Calculations on CsCl-type TlCa (applied [001]–[110] shear of +2.25%) with PBE yield an electronic density of states near the Fermi level (within about 0.2 eV) of 0.520 states/eV per atom, an average Fermi velocity of 8.937 10⁵ m/s, a strain energy per atom of 1.382 meV atom⁻¹ and a stress in shear of 0.645 GPa.
Calculations on Pt2PdNiSi4 [Pm] (+1.5% biaxial strain in the (001) plane) with r2SCAN yield an electronic density of states near the Fermi level (within about 0.2 eV) of 0.231 states/eV per atom.
Calculations on TaP (tantalum monophosphide) [P6̄m2] with r2SCAN yield an electronic density of states near the Fermi level (within about 0.2 eV) of 0.134 states/eV per atom.
With r2SCAN, we obtain for VMoS₂Se₂ [P6̄m2] (lattice parameters set to MoReS₂Se₂ values) an electronic density of states near the Fermi level (within about 0.2 eV) of 0.240 states/eV per atom, a DOS spin polarization near EF of -16.36 % and a largest atomic spin magnetic moment of 1.095 μB.
Calculations on Ti₂CS₂ [I4/mmm] with r²SCAN+rVV10 yield an electronic density of states near the Fermi level (within about 0.2 eV) of 0.244 states/eV per atom.
Calculations on ordered Zr₀.₅Ti₀.₅Si [Pmn2₁] with r2SCAN yield an electronic density of states near the Fermi level (within about 0.2 eV) of 0.276 states/eV per atom.
With PBEsol, we obtain for Ti4CN3 [Pm-3m] (+1% uniaxial strain along [110], other dimensions held) an electronic density of states near the Fermi level (within about 0.2 eV) of 0.366 states/eV per atom, a strain energy per atom of 1.528 meV atom⁻¹ and a uniaxial stress (tension positive) of 5.358 GPa.
Calculations on Ni₂FeGe [P4/mmm] ((001) plane strained biaxially by +2%, remaining dimensions unchanged) with LDA (remark: not the ground state) yield an electronic density of states near the Fermi level (within about 0.2 eV) of 0.878 states/eV per atom, an average Fermi velocity of 1.920 10⁵ m/s, a DOS spin polarization near EF of -64.42 % and a largest atomic spin magnetic moment of 2.159 μB.
Calculations on epsilon-dititanium nitride [P4₂/mnm] with PBE yield an electronic density of states near the Fermi level (within about 0.2 eV) of 0.492 states/eV per atom.
Calculations on ordered Hf₀.₅Ti₀.₅N [Pmmn] (-0.75% (001) biaxial strain) with WC yield an electronic density of states near the Fermi level (within about 0.2 eV) of 0.364 states/eV per atom.
Calculations on ZrSnS₂Se₂ [P2/m] with rev-vdW-DF2 yield an electronic density of states near the Fermi level (within about 0.2 eV) of 0.237 states/eV per atom.
With r2SCAN, we obtain for CoNi2Cu2 [R3m] (-1.5% biaxial strain in the (0001) plane) an electronic density of states near the Fermi level (within about 0.2 eV) of 0.773 states/eV per atom, a DOS spin polarization near EF of -58.69 %, a largest atomic spin magnetic moment of 1.978 μB, a strain energy per atom of 7.002 meV atom⁻¹ and a mean in-plane stress (negative in compression) of -7.078 GPa.